With SevenNet-0 (machine-learned potential), we obtain for the Hf-Ni-Au compound Hf2NiAu in P4mm (remark: without LO-TO splitting) a highest optical phonon frequency at Γ of 141 cm⁻¹.
With r2SCAN+D3(BJ), we obtain for Cu2MoBr6 in R-3 (+1.2% biaxial strain in the (0001) plane) (remark: without LO-TO splitting) a highest optical phonon frequency at Γ of 221 cm⁻¹.
With r²SCAN, we obtain for yttrium orthoaluminate in P21/m a mean distance d_avg of the 6 nearest atoms from the Y site of 2.275 Å.
With MACE-MPA-0 (machine-learned potential), we obtain for the Pt-Au-Ag compound PtAuAg2 in P4mm a formation energy per atom of 0.0 eV/atom.